Simulation summary

bare β-Ga2O3 (010) surface, surface Ga atom (bonded to 3 O, and to Cl of the adsorbate; 0.1 Å below the adsorbate-free surface's top heavy atom; one of 4 alike) beside reacted SiCl4 (split into Cl2Si (on O) and 2 × Cl (on Ga)), surface concentration Γ = 0.73 nm⁻² by r²SCAN ΔSCF on r²SCAN+rVV10 geometries (remark: its lab check passed, but had no case like this; the surface is metastable, as it has a lower form; other products may be lower) -> ΔBE(Ga 2p3/2) vs. the substrate peak 0.42 eV, initial-state component of the Ga 2p3/2 binding energy shift with respect to the substrate line 0.48 eV, final-state (screening) contribution to the Ga 2p3/2 binding energy shift from the substrate line -0.06 eV
m-HfO2(-111) surface without adsorbates, band of the rock of CH3 bonded to N (the higher in wavenumber of 2 such; one mode per cell) at the reacting site after the step SiMe3(NMe2) → SiMe3* + NMe2*, cell area 1.3 nm² by r²SCAN+rVV10 (remark: not checked against measurements; the product may have lower forms) -> IR intensity per cell with the field normal to the surface 5.8 km/mol
unsaturated bond on a Si atom bonded to three other Si atoms, close to the interface of HfO2 on Si(001), 0.6 Å into the Si from interface 1, the upper (001) face of Si against HfO2, total charge 0, reaction: Si-F + H2O → Si-OH + HF by r²SCAN + transition-state theory with a kT/h prefactor (remark: one path at one site in one model; the bonds that change differ from those named; an end point may not be fully relaxed; not checked against measurements) -> log10 of the forward rate constant (s⁻¹) from the ZPE-corrected barrier at 125 °C 1.4, log10 of the forward rate constant (s⁻¹) from the ZPE-corrected barrier at 400 °C 6.3
wet-etch step in which HF in water breaks the Si-O bond of the SiO2 cluster model Si(OH)3-OSi(OH)3, 1 M etchant, 4 more waters treated explicitly, associative channel, distinct from the lowest-lying path found by PBE0-D3(BJ)/SMD//B3LYP-D4 (remark: this method missed its lab check) -> Gibbs free energy barrier at 25 °C (largest rise from the reactants or any preceding minimum) 60.7 kJ mol⁻¹
gaseous 1-methylcyclopentadiene (MeCpH), C atom (bonded to 3 C), free molecule by CCSD(T) with a fixed core hole on r²SCAN+rVV10 geometries -> C 1s chemical shift referenced to the carbon atom bonded to 4 H in the free CH4 molecule -0.73 eV
grain boundary diffusion of Mo in bcc W along the Σ3(111)[1-10] symmetric tilt boundary by r2SCAN meta-GGA (remark: this method missed its lab check) -> activation energy for diffusion along [1-10] (including any defect formation energy) 2.26 eV, activation energy for diffusion along [11-2] (including any defect formation energy) 2.26 eV, activation energy difference relative to bulk diffusion, along the easiest direction -3.17 eV, Ea,gb(min) − Ea,bulk + ΔE_seg -3.30 eV
TaN (#187), cleavage along a (10-10) plane doped with O at N sites, WC-type structure, 2.95 O per nm² or 1 per 4 primitive cells of the plane, neutral cell, cut between atomic planes 1.70 Å apart, with N outermost on one side and Ta on the other, with O in the crystal before cleaving by r2SCAN meta-GGA (remark: r2SCAN probably overstates the clean faces' magnetism) -> O Bader charge -1.32 e, minimum O-Ta distance 2.25 angstrom, dilation normal to the plane of the sheet 0.00 angstrom
bare, unpassivated (-111) surface of the monoclinic polymorph of ZrO2, surface Zr atom (bonded to 6 O, and to Br of the adsorbate; 1.3 Å below the adsorbate-free surface's top heavy atom; one of 3 alike) beside reacted SiBr4 (split into Br3Si (on O and Zr) and Br (on Zr)), surface concentration Γ = 0.75 nm⁻² by HSE06 ΔSCF on r²SCAN+rVV10 geometries (remark: its lab check passed, but had no case like this; other products may be lower; less sure for a transition metal in a compound) -> ΔBE(Zr 3d5/2) vs. the substrate peak -0.04 eV
gas-phase dissociation InCl2(iPr-amd)⁻ → InCl(iPr-amd)⁻ + Cl, iPr-amd: N,N'-diisopropylacetamidinato by ωB97M-V//ωB97X-D3(BJ) (remark: not checked against measurements) -> 0 K dissociation energy 2.93 eV
the reaction AlClI* → AlI* + Cl* on Al/Cu-terminated η2-CuAl(001) (axes b < c < a) by r²SCAN+rVV10//rev-vdW-DF2 (remark: this method puts whole depositions too far uphill) -> energy of reaction with all species adsorbed separately 0.11 eV
MoC (P-6m2), F trapped at a vacancy of Mo, F next to 5 Mo and 4 C, host C displaced off the lattice sites by PBEsol on rescaled r²SCAN geometries (remark: not checked against measurements) -> vacancy trapping energy of interstitial fluorine neglecting zero-point energy (positive when trapping is favorable) 3.85 eV, energy released when the vacancy captures an interstitial F atom (positive if exothermic, with r²SCAN zero-point correction) 3.87 eV
Si(110)–SiO2 interface, Si atom (bonded to 1 H at 1.48 Å, 1 O at 1.76 Å and 2 Si at 2.33 to 2.34 Å; bonded to the added H; 0.9 Å into the Si from the interface) at interstitial H (charge +1; 0.1 Å into the amorphous SiO2 from the interface) in a stack by r²SCAN ΔSCF on HSE06 geometries (remark: atoms' shifts narrowly missed their lab check; one small model of the interface; atoms move off their sites; the frozen core made Si's shifts 12% too large in test molecules) -> Si 2p binding energy shift with respect to the average in the interior of defect-free silicon 1.77 eV
ZrN (#225), freestanding NW (wire axis ∥ [110], D = 1.07 nm), Zr12N12 per period, 24 atoms in total by PBEsol on rescaled r²SCAN geometries (remark: another spin state competes) -> N(EF) 0.439 states/(eV atom)
Si4O5N2 on Si(001), Si dangling bond (backed by three Si, a centre of the Pb family) near the interface, 0.9 Å into the Si from interface 1, total charge 0, reaction: Si• + HF → Si-F + H by RPBE (remark: one path at one site in one model; not checked against measurements) -> reaction energy from isolated reactants to isolated products 1.11 eV
a Si vacancy with added 4 H near the interface of Si2N2O on Si(001), 3.5 Å into the Si from interface 1 by HSE06 hybrid DFT (remark: one site in one model; a broken-symmetry spin state; not checked against measurements) -> binding energy (positive if bound) relative to 4 separate atoms of interstitial H 8.4 Å into the Si (Fermi level at the VBM of Si) 7.06 eV, binding energy (positive if bound) relative to 4 separate atoms of interstitial H 8.4 Å into the Si (Fermi level at mid-gap of Si) 9.38 eV
Ru(0001), with a quarter layer of O in hcp hollows (2×2), C atom (in C2H5Zn; bonded to 2 H, C and Zn) of reacted ZnEt2 (split into C2H5Zn (on Ru) and C2H5 (on Ru)), coverage 0.57 per nm² by r²SCAN+rVV10 (remark: other products may be lower) -> length of the C–H bond 1.09 angstrom, C–C bond length 1.53 angstrom, length of the C–Zn bond 1.95 angstrom, height above the topmost non-hydrogen atom of the adsorbate-free surface 2.8 angstrom